Compound & Case & Method & Remark & Result \\
\hline
COH adsorbate on Mo(111) & - & rev-vdW-DF2 & - & adsorbate net charge from Bader charge analysis -1.03 e; work-function difference between the surface with and without the adsorbate, one adsorbate per 1.2 nm² 0.01 eV; highest harmonic vibrational frequency of the adsorbate 3309 cm-1 \\
PCl3 adsorbed on bare Rh(111) & coverage 1.01 per nm², intact & r2SCAN+rVV10 & at best metastable, as a reacted form is lower in r2SCAN+rVV10 & Q_Bader(adsorbate), net 0.03 e; work function change upon adsorption -0.35 eV \\
Al(C2H5)3 adsorbed on Al-terminated θ-CuAl2(001) precovered with 21.9 Cu per nm² & 1.46 nm² cell & rev-vdW-DF2 & the surface itself rearranges; the layer rearranges into a lower form than its reference; an adsorbed state may be short-lived; the layer has a lower arrangement that the search missed; the layer is metastable & adsorbate net charge from Bader charge analysis 0.21 e; adsorption-induced work function change -0.53 eV; highest harmonic vibrational frequency of the adsorbate 2996 cm-1 \\
TaCl₅ on hydroxylated monoclinic ZrO₂(1̄11) with 4.5 bridging OH per nm² & molecular adsorbate, areal density 0.75 nm⁻² & r2SCAN+rVV10 & a bond of the surface opens & Q_Bader(adsorbate), net -0.38 e; adsorption-induced change in vacuum level, ΔE_vac 1.20 eV \\
ring-C6 adsorbed on Si-terminated MnP-type RhSi(011) (axes b < a < c) & ring-C6: a ring of bare carbon atoms & rev-vdW-DF2 & - & adsorbate net charge from Bader charge analysis -2.26 e; work-function difference between the surface with and without the adsorbate, one adsorbate per 1.58 nm² 0.18 eV; highest harmonic vibrational frequency of the adsorbate 1349 cm-1 \\
Si(nPr)Cl3 adsorbed on bare RuO2(110) & molecular adsorbate, areal density 0.85 nm⁻² & r2SCAN+rVV10 & the slab's magnetism is unchecked; the slab's magnetism is probably much exaggerated; at best metastable, as a reacted form is lower in r2SCAN+rVV10 & Q_Bader(adsorbate), net 0.18 e; work function change upon adsorption -0.66 eV; absolute Hirshfeld spin moment of the adsorbate 0.00 Bohr magnetons \\
α-cristobalite SiO₂(101) with 4.9 Si-CH₃ per nm² and adsorbed Si₂Cl₆ & molecular adsorbate, areal density 0.61 nm⁻² & r2SCAN+rVV10 & - & Q_Bader(adsorbate), net 0.00 e; adsorption-induced change in vacuum level, ΔE_vac 0.03 eV \\
ring-C6 adsorbed on Si-terminated NiSi2(111) & ring-C6: a ring of bare carbon atoms & rev-vdW-DF2 & the surface itself rearranges & adsorbate net charge from Bader charge analysis -2.78 e; work-function difference between the surface with and without the adsorbate, one adsorbate per 1.15 nm² 0.24 eV; highest harmonic vibrational frequency of the adsorbate 1769 cm-1 \\
InCl₃ on Ru(0001) bearing a (2×2) quarter layer of O at hcp sites & molecular adsorbate, areal density 0.99 nm⁻² & r2SCAN+rVV10 & partly dissociated, with a bond stretched by over 18%; at best metastable, as a reacted form is lower in r2SCAN+rVV10 & Q_Bader(adsorbate), net -0.42 e; work function change upon adsorption 0.75 eV \\
SiH₂Cl₂/Ge(100)-(2×1) with OH and H on opposite ends of each dimer and every OH on the same side of the row & molecular adsorbate, areal density 0.78 nm⁻² & r2SCAN+rVV10 & at best metastable, as a reacted form is lower in r2SCAN+rVV10 & Q_Bader(adsorbate), net 0.00 e; adsorption-induced change in vacuum level, ΔE_vac 0.59 eV \\
CH₃C(O)CHC(CH₂)O adsorbed on the Al/Sc-terminated Al₃Sc(111) surface & - & rev-vdW-DF2 & - & adsorbate net charge from Bader charge analysis -1.85 e; work-function difference between the surface with and without the adsorbate, one adsorbate per 1.16 nm² -0.73 eV; highest harmonic vibrational frequency of the adsorbate 3139 cm-1 \\
HCl on alpha-Al₂O₃(0001) bearing 5.1 singly coordinated OH and 5.1 bridging OH per nm² & molecular adsorbate, areal density 0.73 nm⁻² & r2SCAN+rVV10 & at best metastable, as a reacted form is lower in r2SCAN+rVV10 & Q_Bader(adsorbate), net 0.00 e; adsorption-induced change in vacuum level, ΔE_vac -0.06 eV \\
Ti(CH3)Cp2 adsorbed on Si-terminated C49-TiSi2(021) (axes a < c < b) & - & rev-vdW-DF2 & some starts fell apart, so it may be short-lived & adsorbate net charge from Bader charge analysis -0.23 e; work-function difference between the surface with and without the adsorbate, one adsorbate per 1.9 nm² -1.14 eV; highest harmonic vibrational frequency of the adsorbate 3157 cm-1 \\
O₃ on clean β-Ga₂O₃(010) & molecular adsorbate, areal density 0.73 nm⁻² & r2SCAN+rVV10 & the program warned about an electronic state; the gap nearly closes, so it's sensitive to the cell and method; the surface is metastable, as it has a lower form & Q_Bader(adsorbate), net -0.71 e; adsorption-induced change in vacuum level, ΔE_vac 0.23 eV; absolute Hirshfeld spin moment of the adsorbate 0.92 Bohr magnetons \\
Si(OEt)4 adsorbed on hydroxylated hexagonal La2O3(0001), with 10.0 OH per nm² & molecular adsorbate, areal density 0.83 nm⁻² & r2SCAN+rVV10 & one of several forms of this termination; the surface is metastable, as it has a lower form & Q_Bader(adsorbate), net -0.02 e; adsorption-induced change in vacuum level, ΔE_vac 0.23 eV \\
CO₂/Si(100)-(2×1) with OH and H on opposite ends of each dimer and every OH on the same side of the row & molecular adsorbate, areal density 0.85 nm⁻² & r2SCAN+rVV10 & at best metastable, as a reacted form is lower in r2SCAN+rVV10 & Q_Bader(adsorbate), net -0.02 e; adsorption-induced change in vacuum level, ΔE_vac 0.11 eV \\
Ni(CO)4 adsorbed on Al/Ni-terminated NiAl(110) precovered with 4.3 CO per nm² & 0.94 nm² cell & rev-vdW-DF2 & an adsorbed state may be short-lived; it may split as it lands & adsorbate net charge from Bader charge analysis -0.70 e; adsorption-induced work function change -0.26 eV; highest harmonic vibrational frequency of the adsorbate 2074 cm-1 \\
Al(acac)(CH3) adsorbed on Al/Rh-terminated RhAl(110) & acac: acetylacetonate & rev-vdW-DF2 & - & adsorbate net charge from Bader charge analysis -0.52 e; work-function difference between the surface with and without the adsorbate, one adsorbate per 1.01 nm² -0.69 eV; highest harmonic vibrational frequency of the adsorbate 3034 cm-1 \\
NH₂ on clean β-Mo₂N(001) & molecular adsorbate, areal density 0.69 nm⁻² & r2SCAN+rVV10 & the surface is metastable, as it has a lower form & Q_Bader(adsorbate), net -0.52 e; work function change upon adsorption -0.15 eV; absolute Hirshfeld spin moment of the adsorbate 0.00 Bohr magnetons \\
H2O adsorbed on fluorinated MgO(111), with 13.1 bridging F per nm² & molecular adsorbate, areal density 1.09 nm⁻² & r2SCAN+rVV10 & - & Q_Bader(adsorbate), net 0.01 e; adsorption-induced change in vacuum level, ΔE_vac 0.00 eV \\
SiHCl₃ adsorption complex on clean Cu(111) & molecular adsorbate, areal density 1.14 nm⁻² & r2SCAN+rVV10 & at best metastable, as a reacted form is lower in r2SCAN+rVV10 & Q_Bader(adsorbate), net -0.03 e; work function change upon adsorption -0.78 eV \\
Al(N(CH3)3) adsorbed on Ni(111) & - & rev-vdW-DF2 & - & adsorbate net charge from Bader charge analysis 1.59 e; work-function difference between the surface with and without the adsorbate, one adsorbate per 0.85 nm² -2.69 eV; highest harmonic vibrational frequency of the adsorbate 3036 cm-1 \\
Co(CO)₂(NO) adsorbed on the Al/Co-terminated CoAl(110) surface & - & rev-vdW-DF2 & - & adsorbate net charge from Bader charge analysis -0.92 e; work-function difference between the surface with and without the adsorbate, one adsorbate per 0.91 nm² 0.40 eV; highest harmonic vibrational frequency of the adsorbate 1847 cm-1 \\
atomic O adsorbed on Si0.5Ge0.5(100), with OH on each dimer's Si and H on its Ge, on alternate sides of the row & surface concentration 0.82E14 cm-2 & r2SCAN+rVV10 & one random arrangement of the alloy; a bond of the surface opens & Q_Bader(adsorbate), net -1.70 e; adsorption-induced change in vacuum level, ΔE_vac -0.07 eV; absolute Hirshfeld spin moment of the adsorbate 0.00 Bohr magnetons \\